vacuum-separated ZrO2 (100) slab containing 4 cation planes and constructed from the cubic structure (space group Fm-3m), adsorbate-free
functional: LDA on r2SCAN+rVV10 geometries
remark: not checked against measurements
bulk energy difference ΔE, parent phase minus monoclinic (P21/c) phase: 94.9 meV per cation

a free-standing (101) film of 4 cation layers cut from polar orthorhombic (Pmn21) HfO2, indexed on a 3.4 × 5.1 × 3.8 Å cell, bare, faces named by its polarization as cut
functional: r2SCAN+rVV10
remark: not checked against measurements
bulk energy difference ΔE, parent phase minus monoclinic (P21/c) phase: 109.9 meV per cation